Simulation summary

1. tetragonal LiTiBO4 (space group I-4, #82): r²SCAN magnetic moment 0.0 μB per atom
2. ScIn3Br6 (space group R-3), gap: HSE06, wavelength: 589, thickness: 500: r2SCAN with independent particles and HSE06's gap IPA optical dielectric constant 4.77
3. hexagonal LaOsH9 (space group P-6m2, #187): r²SCAN magnetic moment 0.0 μB per atom
4. NbNiP (space group Pnma): r²SCAN formation energy -0.9 eV atom⁻¹
5. Rb2SrBeI6 (space group C2/c): r²SCAN crystal density 3.43 g cm⁻³, E_hull (compound itself excluded from the hull) 40 meV/atom, crystal binding energy relative to isolated atoms 2.92 eV atom⁻¹
6. cubic LiYFeH6 (space group F-43m, #216): r²SCAN V/N 8 Å3/atom
7. trigonal Al2UO6 (space group P-31m, #162), temperature: 300: r²SCAN relative weight of four-phonon processes in the scattering of heat-conducting phonons at 300 K (r2SCAN Boltzmann transport) 2 %, phonon mean free path at which the normalized cumulative κL reaches 0.5 (BTE with r2SCAN, T = 300 K) 66.7 nm
8. BaSn3 (space group P63/mmc), compare: mixture: PBEsol against the same mixture ΔE vs. competing-phase mixture (PBEsol) -53 meV/atom
9. ScAu4 (space group I4/m): GGA-PBEsol electrical resistivity at 300 K 10 μΩ-cm
10. orthorhombic Cs2PdAs2 (space group Cmcm, #63), temperature: 300: Boltzmann equation in PET-OMAD, on a structure that the potential relaxed and DFT didn't mean phonon thermal conductivity κph at 300 K from the Peierls-Boltzmann equation with a learned interatomic potential 0.47 W/(m·K), MLIP-BTE lattice thermal conductivity κL in the best-conducting direction at 300 K 0.63 W/(m·K), lattice thermal conductivity along the least conductive direction at 300 K (BTE, machine-learned potential) 0.33 W/(m·K), MLIP-based Boltzmann-transport lattice thermal conductivity anisotropy (highest/lowest direction) at 300 K 1.88, average isotopically pure lattice thermal conductivity at 300 K (BTE, machine-learning potential) 0.48 W/(m·K), mean ratio of phonon linewidth to phonon frequency at 300 K from the Boltzmann equation with MLIP force constants 5.6 %
11. orthorhombic CsAlGeTe3 (space group Cmcm, #63): r2SCAN+rVV10 calculated lowest direct bandgap 0.93 eV
12. monoclinic PdIBr (space group P21/c, #14), gap: HSE06, wavelength: 589, thickness: 500: r2SCAN with independent particles and HSE06's gap, at long wavelengths independent-particle refractive index in the long-wavelength limit 3.41, static birefringence Δn (IPA) 0.769
13. hexagonal Y3Ag2Hg3 (space group P-62m, #189): LDA crystal density 10.08 g cm⁻³, total density of states (TDOS) at EF 0.86 per eV per atom
14. rhombohedral Th2SnN2S2 (space group R-3m, #166): r²SCAN formation energy -1.7 eV atom⁻¹
15. tetragonal TlAuTe2 (space group P4/mbm, #127): r2SCAN+rVV10 formation energy -0.2 eV atom⁻¹
16. monoclinic Pd5B2 (space group C2/c, #15): r²SCAN crystal density 10.58 g cm⁻³, E_hull (compound itself excluded from the hull) 8 meV/atom, crystal binding energy relative to isolated atoms 4.96 eV atom⁻¹, total density of states (TDOS) at EF 0.31 per eV per atom [experimental value: density = 10.684 g/cm³ (X-ray)]